InGaZnO₄ in a low-density amorphous state at 4.75 g/cm³, O atom (neighbours Zn at 1.98 Å (which has 4 O), Zn at 1.98 Å (4 O), In at 2.05 Å (4 O); 2.66 Å from the defect) at interstitial H (charge -1; as H on metal; nearest metals Ga at 1.6 Å, In at 2.3 Å, Zn at 2.7 Å, Ga at 3.0 Å and Ga at 3.0 Å); LAK ΔSCF on r2SCAN geometries (remark: not checked against measurements; a learned potential made the glass; usually not the lowest form at this charge; includes a lasting rearrangement of the glass; without the cell's charged background, about 0.2 eV higher per unit of positive charge); ΔBE(O 1s) relative to the O mean in the defect-free film -0.90 eV